According to rev-vdW-DF2, the SiH3SiH2 adsorbate on the Si termination of NiSi2(111) with an existing PF3 adlayer (1.7 PF3 nm⁻²) (slab cell with a surface area of 1.15 nm²) (remark: an adsorbed state may be short-lived) has a shortest Si_ads–Si_surf distance of 2.35 Å, a Si–H bond length in the adsorbate of 1.50 Å and a Si–Si bond length in the adsorbate of 2.35 Å. According to rev-vdW-DF2, atomic Si adsorbed on Si-terminated Mo3Si(110) precovered with 4.4 Cl per nm² (slab cell with a surface area of 1.35 nm²) has a shortest Si_ads–Si_surf distance of 2.39 Å and a shortest Si–Mo bond length between adsorbate and surface of 2.51 Å. At the rev-vdW-DF2 level, SiHCl2 adsorbed on Cl-precovered (9.1 nm⁻²) Si-terminated NbSi2(10-12) (slab cell with a surface area of 1.53 nm²) (remark: the surface itself rearranges; the layer rearranges into a higher form than its reference, and a lower one may exist; the layer has a lower arrangement that the search missed; the search may have missed a lower arrangement of the layer; may include a further rebuilding of the surface) shows a shortest Si_ads–Si_surf distance of 2.43 Å, a longest chlorine-silicon bond length in the adsorbate of 2.08 Å and a Si–H bond length in the adsorbate of 1.49 Å. According to rev-vdW-DF2, SiHI2* on Si-terminated tetragonal WSi2(112) with I* preadsorbed at 5.6 nm⁻² (slab cell with a surface area of 1.24 nm²) (remark: the surface itself rearranges; the layer rearranges into a higher form than its reference, and a lower one may exist; the layer has a lower arrangement that the search missed; may include a further rebuilding of the surface) has a shortest Si_ads–Si_surf distance of 2.39 Å, a longest iodine-silicon bond length in the adsorbate of 2.48 Å and a Si–H bond length in the adsorbate of 1.50 Å.